Calculated properties

MgZr2Pt [P4mm], neutral Pt-on-Mg antisite, 32-atom cell by r2SCAN+SOC => density of states N(E) averaged over approximately E<sub>F</sub> ± 0.4 eV 0.520 states/eV per atom
4Hb-Se<sub>2</sub>Ta [No. 194] by r2SCAN meta-GGA => density of states N(E) averaged over approximately E<sub>F</sub> ± 0.4 eV 0.525 states/eV per atom